Computed values

r2SCAN+rVV10 run on (001) LiZn₂InSeS₃ surface in P2/m finished: semi-local DFT ionization potential (IP) = 6.68 eV, electron affinity χ from a semilocal functional = 4.69 eV
DFT-r2SCAN run on (010) wurtzite-derived BeSiN₂ surface finished: semi-local DFT ionization potential (IP) = 7.04 eV, electron affinity χ from a semilocal functional = 1.24 eV
r2SCAN+rVV10 run on (101̄0) Sn(SeO₄)₂ surface in P3̄ finished: semi-local DFT ionization potential (IP) = 9.34 eV, electron affinity χ from a semilocal functional = 6.52 eV
DFT-r2SCAN run on (001) Ac₂S₃ surface in I4̄2d finished: semi-local DFT ionization potential (IP) = 4.73 eV, electron affinity χ from a semilocal functional = 2.07 eV